tetragonal Ti2N (P42/mnm, No. 136), F hopping between interstitial positions by RPBE on rescaled r²SCAN geometries (remark: not checked against measurements) -> classical migration barrier in the [001] direction (no zero-point correction) 0.11 eV, ZPE-corrected migration barrier in the [001] direction (ZPE from r2SCAN) 0.11 eV
tetragonal IrO2 (P42/mnm, No. 136), H hopping between interstitial positions by DFT-r2SCAN (remark: not checked against measurements) -> classical migration barrier in the [001] direction (no zero-point correction) 0.94 eV, energy barrier to diffusion along [001] with zero-point correction 0.79 eV